First-principles data

Within r2SCAN, NiAl (CsCl prototype), Σ3 (112)[1-10] symmetric tilt grain boundary, Ta on Ni site (Ni substitutional site, 2.4 Å off the boundary plane, 1 solute/0.80 nm²) (remark: not checked against measurements) is found to have a ΔE_seg from a substitutional site in bulk NiAl (negative = attractive) of -0.07 eV.

Si on Ni sites at the coincidence-matched interface of N-terminated wurtzite AlN(000-1) with NiAl(110) (Ni replaced by a solute atom 1.8 Å from the interface, coverage one solute per 0.93 nm², 8 and 11 surface cells matched, relative rotation 12.4°, AlN strained 3.7% and -2.7%) was studied in r2SCAN (remark: not checked against measurements; an idealized interface, with no sites tried inside the AlN; the solute relaxes over 1 Å off that site), where its ΔE_seg from a substitutional site in bulk NiAl (negative = attractive) equals -1.88 eV.

Within r2SCAN, Cu substituting for Al at the coincidence interface of NiAl(110) with Ta-terminated WC-type TaN(0001) (substituting on the most compressed Al site, one solute atom per 1.51 nm², matched at 13:20 surface cells, rotated by 16.1°, TaN strained by 1.5% and -0.6%) (remark: not checked against measurements; an idealized interface, with no sites tried inside the TaN) is found to have a ΔE_seg from a substitutional site in bulk NiAl (negative = attractive) of -0.32 eV.

Within r2SCAN, Co substituting for Ni at the coincidence interface of NiAl(110) with O-terminated α-quartz SiO2(0001) (one solute atom per 1.74 nm², matched at 15:8 surface cells, rotated by 30°, SiO2 strained by 2.9% and 0.8%) (remark: not checked against measurements; an idealized interface, with no sites tried inside the SiO2; the partner has distorted) is found to have an energy change on moving the solute from a substitutional site in bulk NiAl to the most stable segregation site of -0.15 eV.